Simulation summary

[vdW-DF-cx] h-BN (P63/mmc), +2.4% biaxial strain in the (0001) plane: strain energy = 32.97 meV atom⁻¹, mean in-plane stress (negative in compression) = 24.22 GPa
[MACE-MPA-0 (machine-learned potential)] Ru₂PtNi (P4mm), +2.4% biaxial strain in the (001) plane: strain energy = 16.02 meV atom⁻¹, mean in-plane stress (negative in compression) = 7.245 GPa
[CHGNet 0.3.0 (machine-learned potential)] ordered CdSe₀.₇₅S₀.₂₅ (P-43m), +1% biaxial strain in the (001) plane, other dimensions held: strain energy = 1.751 meV atom⁻¹, mean in-plane stress (negative in compression) = 0.974 GPa
[MACE-MPA-0 (machine-learned potential)] ScGe (Cmcm), +1% biaxial strain in the (100) plane, other dimensions held: strain energy = 2.422 meV atom⁻¹, mean in-plane stress (negative in compression) = 1.968 GPa
[Tersoff (force field)] CSi₉ (Cm), -1.2% uniaxial strain along [001]: strain energy = 1.578 meV atom⁻¹, uniaxial stress (+ tensile, − compressive) = -2.403 GPa
[EAM (force field)] ordered W₀.₅Mo₀.₅ (Ama2), +2.4% uniaxial strain along [010]: strain energy = 8.970 meV atom⁻¹, uniaxial stress (+ tensile, − compressive) = 7.331 GPa
[PBE+D3(BJ)] In4Se3S (P3m1), -1.2% biaxial strain in the (0001) plane: strain energy = 2.075 meV atom⁻¹, mean in-plane stress (negative in compression) = -0.975 GPa
[rigid-ion Morse (force field)] Ba₂TiSnO₆ (P4/mmm), +1% biaxial strain in the (100) plane: strain energy = 2.692 meV atom⁻¹, mean in-plane stress (negative in compression) = 3.161 GPa
[SevenNet-l3i5 (machine-learned potential)] Si2GeO6 (C222), +2.4% biaxial strain in the (100) plane: strain energy = 8.844 meV atom⁻¹, mean in-plane stress (negative in compression) = 3.968 GPa
[PBEsol+U] ordered ZnS₀.₅Se₀.₅ (P-4m2), +1.2% uniaxial strain along [001]: strain energy = 0.346 meV atom⁻¹, uniaxial stress (+ tensile, − compressive) = 0.737 GPa
[SevenNet-0 (machine-learned potential)] sinoite (disilicon dinitride oxide), +3% uniaxial strain along [010]: strain energy = 7.365 meV atom⁻¹, uniaxial stress (+ tensile, − compressive) = 6.473 GPa
[GFN1-xTB (tight binding)] Ga₆P₂As₃Sb (Cm), +6.75% shear strain between [100] and [010]: strain energy = 8.936 meV atom⁻¹, shear stress σs = 1.745 GPa